First-principles data

When the (110) SrRhAuGa2 surface (No. 129) (d_slab = 8.7 Å) is calculated with MS-B86bl (remark: doubtful), the DOS near E_F (about ±0.2 eV) is 0.420 states/eV per atom.
We ran hybrid DFT (HSE06) on Ru3GaAl2 (Cmmm) and found that its DOS near E_F (about ±0.2 eV) is 0.663 states/eV per atom.
We ran HSE03 on the (001) V3Ru surface (No. 63) (d_slab = 8.4 Å) and found that its DOS near E_F (about ±0.2 eV) is 0.827 states/eV per atom.
We ran TASK on Pt4CuSn (No. 12) and found that its DOS near E_F (about ±0.2 eV) is 0.427 states/eV per atom.
We ran DFT (PBEsol) on the (101) Mg2TiAu3 surface (No. 123) (d_slab = 12.1 Å) and found that its DOS near E_F (about ±0.2 eV) is 0.597 states/eV per atom, its spin polarisation near the Fermi level is 11.87 % and its highest spin moment of any atom is 0.783 Bohr magnetons.
We ran HSEsol on a thin film exposing the (10-10) face of Mg2Ir3Sb (~8 Å thick, indexed on the ordered crystal's axes, outermost Mg replaced by In) and found that its DOS near E_F (about ±0.2 eV) is 0.242 states/eV per atom.
When HfTi3Bi2P2 (No. 156) is calculated with hybrid DFT (HSE06), the DOS near E_F (about ±0.2 eV) is 0.264 states/eV per atom.
We ran rMS-RPBEl on the (111) Cu3Sn surface (No. 221) (d_slab = 4.4 Å) and found that its DOS near E_F (about ±0.2 eV) is 0.514 states/eV per atom.
When the (010) La2InGe surface (No. 38) (d_slab = 6.9 Å) is calculated with DFT (r2SCAN) (remark: doubtful: the cell's symmetry or starting geometry may have kept it from a lower structure), the DOS near E_F (about ±0.2 eV) is 1.397 states/eV per atom.
When the (100) Zr3Nb2N5 surface (No. 12) (d_slab = 4.6 Å) is calculated with DFT (r2SCAN), the DOS near E_F (about ±0.2 eV) is 0.636 states/eV per atom.
When ScZrZn3 (Cmcm) is calculated with hybrid DFT (HSE06), the DOS near E_F (about ±0.2 eV) is 0.569 states/eV per atom.
We ran HSEsol on the (100) Hf4VGa3 surface (No. 140) (d_slab = 10.4 Å) and found that its DOS near E_F (about ±0.2 eV) is 0.639 states/eV per atom.
When the (100) NiAgCu2 surface (No. 139) (d_slab = 5.6 Å) is calculated with DFT (PBEsol) (remark: doubtful), the DOS near E_F (about ±0.2 eV) is 0.606 states/eV per atom.
When the (0001) Ni2Sn3 surface (No. 194) (d_slab = 6.2 Å) is calculated with TASK, the DOS near E_F (about ±0.2 eV) is 0.493 states/eV per atom.
We ran vdW-DF-cx on the (10-10) Ca2Cu3 surface (No. 164) (d_slab = 10.6 Å) (remark: doubtful) and found that its DOS near E_F (about ±0.2 eV) is 0.555 states/eV per atom.
When a thin film exposing the (110) face of Ta3In (approximately 7 Å thick, with Pb on the outermost In sites) is calculated with DFT (LDA), the DOS near E_F (about ±0.2 eV) is 0.873 states/eV per atom.
When Ni7Zn3 (No. 12) is calculated with optB88-vdW, the DOS near E_F (about ±0.2 eV) is 0.936 states/eV per atom, the spin polarisation near the Fermi level is -32.16 % and the highest spin moment of any atom is 0.291 Bohr magnetons.
When the (11-20) surface of Ru3Rh3Co2 (R-3m) (4.0 Å film) is calculated with DFT (PBEsol), the DOS near E_F (about ±0.2 eV) is 1.634 states/eV per atom, the spin polarisation near the Fermi level is -10.20 % and the highest spin moment of any atom is 1.791 Bohr magnetons.
We ran HSE03 on the (100) HfTi4MoN6 surface (No. 12) (d_slab = 13.6 Å) and found that its DOS near E_F (about ±0.2 eV) is 0.257 states/eV per atom.
We ran r²SCAN+rVV10 on the (001) IrNi surface (No. 141) (d_slab = 5.6 Å) and found that its DOS near E_F (about ±0.2 eV) is 1.626 states/eV per atom.
We ran hybrid DFT (HSE06) on a thin film exposing the (311) face of AuAl2 (approximately 13 Å thick, with In on the outermost Al sites) and found that its DOS near E_F (about ±0.2 eV) is 0.392 states/eV per atom.
We ran hybrid DFT (HSE06) on the (110) CuInSn2 surface (No. 123) (d_slab = 6.8 Å) and found that its DOS near E_F (about ±0.2 eV) is 0.272 states/eV per atom.
We ran DFT (r2SCAN) on the (11-20) CrTiSiN surface (No. 160) (d_slab = 8.7 Å) and found that its DOS near E_F (about ±0.2 eV) is 0.490 states/eV per atom and its spin polarisation near the Fermi level is 6.30 %.
When the (110) RhPt4Al5 surface (No. 83) (d_slab = 9.5 Å) is calculated with DFT (r2SCAN), the DOS near E_F (about ±0.2 eV) is 0.415 states/eV per atom.